Calculated properties

Compound & Space group & Case & Theory & Remark & Result \\
\hline
MnBaS$_2$O$_8$ & No. 148 & neutral oxygen vacancy defect (3-fold site), calculated in a cell of 36 atoms & r²SCAN+rVV10 & - & net magnetic moment of the simulation cell (spin only) 15 μB; highest spin moment of any atom 4.416 μB \\
V$_2$Y$_2$O$_7$ & No. 12 & nitrogen replacing oxygen (site 3 of 3), 1 out of 21 & r²SCAN & - & net magnetic moment of the simulation cell (spin only) 5 μB; highest spin moment of any atom 1.176 μB \\
CdIn$_2$O$_4$ (cadmium indate) & No. 141 & chromium replacing cadmium, 1 out of 4 & r²SCAN & doubtful: the moment doesn't fit the electron count, so bands are partly filled on this k-mesh & net magnetic moment of the simulation cell (spin only) 3.778 μB; highest spin moment of any atom 3.158 μB \\
cubic indium nitride & - & sodium replacing indium, 1 out of 16 & rev-vdW-DF2 & - & net magnetic moment of the simulation cell (spin only) 1.939 μB; highest spin moment of any atom 0.231 μB \\
LaH$_6$P$_3$O$_{12}$ & No. 143 & silicon replacing phosphorus, 1 out of 9 & PBEsol & doubtful: the cell isn't fully relaxed & net magnetic moment of the simulation cell (spin only) 1 μB; highest spin moment of any atom 0.256 μB \\
TiP2S6 & R3 & neutral Ti vacancy, 36-atom cell & LDA & doubtful & net magnetic moment of the simulation cell (spin only) 0.253 μB; highest spin moment of any atom 0.154 μB \\
ZrScLuO$_5$ & No. 36 & neutral lutetium vacancy defect, calculated in a cell of 32 atoms & r²SCAN & - & net magnetic moment of the simulation cell (spin only) 3 μB; highest spin moment of any atom 0.752 μB \\
InAs (indium arsenide) & - & niobium replacing indium, 12.5% Nb substitution & PBEsol & doubtful: the moment doesn't fit the electron count, so bands are partly filled on this k-mesh & net magnetic moment of the simulation cell (spin only) 1.781 μB; highest spin moment of any atom 1.007 μB \\
AmO$_2$ (americium dioxide) & No. 225 & phosphorus replacing oxygen, 1 out of 16 & MS-PBEl & - & net magnetic moment of the simulation cell (spin only) 39 μB; highest spin moment of any atom 5.346 μB \\
Sc5Al3N8 & P-4 & neutral Sc vacancy (site 2 of 4), 32-atom cell & HSE06 & - & net magnetic moment of the simulation cell (spin only) 1 μB; highest spin moment of any atom 0.175 μB \\
MgVO3 & Cmcm & Pd substituting for Mg, 1 in 6 & r²SCAN & doubtful & net magnetic moment of the simulation cell (spin only) 4 μB \\
GeSb$_2$Te$_4$ (GST124) & - & neutral germanium vacancy defect in a sheet, calculated in a cell of 28 atoms & PBEsol & doubtful & net magnetic moment of the simulation cell (spin only) 0.195 μB; highest spin moment of any atom 0.020 μB \\
SnZrBa$_2$O$_6$ & No. 225 & phosphorus replacing oxygen, 1 out of 24 & r²SCAN & - & net magnetic moment of the simulation cell (spin only) 1 μB; highest spin moment of any atom 0.411 μB \\
paramontroseite vanadium dioxide & - & ruthenium replacing vanadium, 25% Ru substitution & HSE06 & doubtful & net magnetic moment of the simulation cell (spin only) 1 μB; highest spin moment of any atom 1.321 μB \\
CaMg$_2$N$_2$ (calcium magnesium nitride) & No. 164 & germanium replacing nitrogen, 1 out of 18 & r²SCAN & - & net magnetic moment of the simulation cell (spin only) 0.999 μB; highest spin moment of any atom 0.268 μB \\
Sn$_2$PO$_4$Cl & No. 40 & arsenic replacing oxygen (site 3 of 3), 1 out of 24 & r²SCAN & - & net magnetic moment of the simulation cell (spin only) 1 μB; highest spin moment of any atom 0.306 μB \\